## BO_ads on molybdenum (111)
rev-vdW-DF2 results
minimum adsorbate–surface B–Mo distance: 2.28 Å
minimum adsorbate–surface O–Mo distance: 2.38 Å
length of the B–O bond in the adsorbed state: 1.39 Å